Simulation summary

At the r2SCAN level, CaWO4 (P2/c) shows a gap slope with pressure of -48.2 meV/GPa, a calculated gap slope with log volume of 3.04 eV and a calculated least direct gap slope with log volume of 2.15 eV. In the lab, CaWO4 (scheelite, I41/a) shows a pressure slope of the gap of -2.1 meV/GPa (direct gap).

According to r2SCAN, KF5 (P-1) has a gap slope with pressure of -162 meV/GPa, a calculated gap slope with log volume of 1.42 eV, a calculated least direct gap slope with log volume of 1.59 eV and a hydrostatic bulk modulus of 8.8 GPa.